SnSSe (C2, no. 5), neutral Sn-on-Se antisite defect (SnSe), 36-atom cell
functional: PBEsol
average outward relaxation of the first-neighbor shell around the defect: -0.202 angstrom
largest displacement of a host atom: 0.384 angstrom

Sc7Rh2Se2 (Imm2), (010) surface, 14.0 Å film
functional: HSE06
WF: 3.6 eV

CaZn2Al2 (P4/nmm)
functional: PET-OMat-S (machine-learned potential)
bulk elastic modulus: 57 GPa

Rb5AgO2S (P4/mmm, no. 123)
functional: r2SCAN
ΔE_f: -1.1 eV/atom

ZrPd4Zn5 (P4/mmm, no. 123), neutral Pd vacancy (VPd) (next to 5 Pd, 8 Zn and 1 Zr), 40-atom cell, from the pure elements
functional: r2SCAN
defect formation enthalpy ΔH_f: 1.6 eV

Mg7Sn(100) (I4/mmm, no. 139), 11.2 Å film
functional: optB88-vdW
remark: doubtful: it includes the strain energy of another functional's geometry
specific surface energy: 0.8 J m-2

HfTaS3Se, 2D sheet
functional: HISS
calculated widest gap in the density of states around E_F: 0.667 eV
calculated E_LUMO − E_HOMO: 0.000 eV

BaPt2Zn4 (P4_2/mnm, no. 136), Au-for-Pt substitution (AuPt), 1 in 8
functional: HSE06
substitutional energy: 0.8 eV

Ba4PdZn3 (Pmm2, no. 25), neutral Zn vacancy (VZn) (site 1 of 3), 32-atom cell, from the pure elements
functional: PBEsol
defect formation enthalpy ΔH_f: 0.6 eV

Sc6NiZn5(010) (Cmmm, no. 65), 20.8 Å film
functional: PBEsol
electronic density of states near the Fermi level (within about 0.2 eV): 0.817 states/eV per atom

CaZn4Al2(101) (I4/mmm, no. 139), 8.2 Å film
functional: r²SCAN+D3(BJ)-ATM
remark: doubtful
electronic density of states near the Fermi level (within about 0.2 eV): 0.415 states/eV per atom

LuAgTe2(100) (P-42_1m, no. 113), 13.7 Å film
functional: r2SCAN
specific surface energy: 0.5 J m-2

Sr2Rh3CuGa4 (P-4m2, no. 115), neutral Rh-on-Ga antisite defect (RhGa) (site 3 of 3), 30-atom cell, from the pure elements
functional: HSE06
remark: doubtful: it includes the strain energy of another functional's geometry
defect formation enthalpy ΔH_f: 1.4 eV

Sr2Pd2Bi3 (C2/m)
functional: r²SCAN+SOC
remark: doubtful: it includes the strain energy of another functional's geometry
ΔE_f: -0.6 eV/atom

MnFe2Co3 (Cmmm)
functional: HSE06
remark: doubtful: it includes the strain energy of another functional's geometry
ΔE_f: -0.1 eV/atom

BiSb3Se2Te4 (Pm)
functional: rev-vdW-DF2
mean atomic volume: 31 Å^3/atom